First-principles data

At the rVV10 level, Ti₂W₂AlC₃ in P-6m2, #187 shows a mean density of states in a window of roughly ±0.4 eV centred on E_F of 0.517 states/eV per atom.
According to MACE-MPA-0 (machine-learned potential), a (11-20)-oriented surface of Ru₂CoAg in P3m1, #156 (film 4.0 angstroms in thickness) has a surface energy σ of 1.99 J m⁻².
At the r²SCAN level, a neutral Sc-site vacancy (V_Sc) in ScNi₄Ga in Cmmm, #65 (36-atom supercell) shows an average outward relaxation of the first-neighbor shell around the defect of -0.007 Å and a max. displacement of host atoms of 0.159 Å.
At the r²SCAN level, a (11-20)-oriented surface of NaLiBe₂P₂ in P-3m1, #164 (film 7.3 angstroms in thickness) shows a surface energy σ of 0.81 J m⁻².
At the r²SCAN level, Rb₂NaRuF₆ in Fm-3m, #225 shows a net magnetic moment μ of 0.10 μB per atom.
At the BLYP level, an Ag-for-Sr substitution (Ag_Sr) (next to 1 Br, 2 Cl and 3 P) in Sr₄P₂ClBr in P2/m, #10 (substituted fraction x = 1/16) shows a calculated maximum gap around the Fermi energy of 1.469 eV and a calculated E_LUMO − E_HOMO of 0.000 eV.
At the r2SCAN+D3(BJ) level, a neutral Se-site vacancy (v_Se) (site 3 of 3) in W₃VS₅Se₃ in P3m1, #156 (36-atom supercell) shows an average outward relaxation of the first-neighbor shell around the defect of -0.090 Å and a max. displacement of host atoms of 0.098 Å.
According to HSE, a neutral Sb-on-Ga antisite defect (Sb_Ga) in Nb₅GaSb₂ in C2/c, #15 (pure-element reservoirs, 32-atom supercell) (remark: doubtful: it includes the strain energy of another functional's geometry) has an E_form of 0.86 eV.
At the r²SCAN level, the (001) surface of MgY2S3 in I4/mmm (8.2 Å film) shows an average nearest-neighbour interatomic distance of 2.675 Å, a slab thickness between the outermost nuclei of 5.436 Å and a smallest interatomic separation of 2.639 Å.
According to PET-OMat-S (machine-learned potential), MgHgGe₂As₄ in C2, #5 has a volume per atom of 26.0 A^3/atom.
At the LDA level, Se substituting for S (site 1 of 2) in Sc6Ge2PS3 in P-1 (1 in 9) shows a mean density of states in a window of roughly ±0.4 eV centred on E_F of 0.275 states/eV per atom.
According to r2SCAN+rVV10, TaCr₃Al₂C₂ in P3m1, #156 has a mean density of states in a window of roughly ±0.4 eV centred on E_F of 0.667 states/eV per atom.
According to r2SCAN+D3(BJ), a (001)-oriented surface of LiInSi₂O₆ in C2/c, #15 (film 10.1 angstroms in thickness) has a calculated energy gap of 2.31 eV.
At the PET-MAD-S 1.6 (machine-learned potential) level, CdHg₃S₂TeSe in Amm2, #38 shows a volume per atom of 29.1 A^3/atom.
According to BEEF-vdW, a Ga-for-Sn substitution (Ga_Sn) in AgSn₂ in I4/mmm, #139 (substituted fraction x = 1/18) has a mean density of states in a window of roughly ±0.4 eV centred on E_F of 0.393 states/eV per atom.
According to r²SCAN, a (110)-oriented surface of Ag₂HgGeS₂Te₂ in Fmm2, #42 (film 9.0 angstroms in thickness) (remark: doubtful: the cells may differ in a second way, such as a distortion that only some of them made, so their differences needn't come from the stated change) has an ionization potential (IP) of 5.44 eV.
At the GGA-PBEsol level, a Gd-for-Cd substitution (Gd_Cd) in ilmenite cadmium metastannate (substituted fraction x = 1/8) shows an a-axis length of 5.508 Å, a c of 15.07 Å, an average distance from the impurity site to the 6 nearest atoms of 2.317 Å and an atomic volume change ΔΩ/Ω_0 of 1.710 %.
According to HSE, a neutral Ti vacancy (site 2 of 3) in Ti5NbRu6 in Immm (24-atom cell, from the pure elements) (remark: doubtful: it includes the strain energy of another functional's geometry) has an E_form of 3.71 eV.
According to SCAN+rVV10, Ta₃C₂ in R-3m, #166 (remark: doubtful: it includes the strain energy of another functional's geometry) has a formation energy from the elements of -0.64 eV atom⁻¹.
At the SOGGA11 level, a neutral C interstitial (Cᵢ) in Nb₅WC₃ in P3m1, #156 (pure-element reservoirs, 36-atom supercell) (remark: doubtful: it includes the strain energy of another functional's geometry) shows an E_form of -1.53 eV.
At the GGA-PBEsol level, Ti2NbSb in P4/mmm (remark: without LO-TO splitting) shows a highest-frequency Γ mode without LO–TO splitting of 257 cm^-1.
At the GGA-PBEsol level, Al3GaSe6 in Cm shows a volume per atom of 27.3 A^3/atom.
At the GGA-PBEsol level, Y₂Ni₃B₆ in Cmmm, #65 shows a volume per atom of 10.3 A^3/atom.
At the GGA-PBEsol level, a Ru-for-Fe substitution (Ru_Fe) in LiFeSn₂O₆ in C2/c, #15 (substituted fraction x = 1/4) (remark: not the ground state) shows a total spin moment per cell of 16 μ_B and a maximum local spin moment of 3.848 μ_B.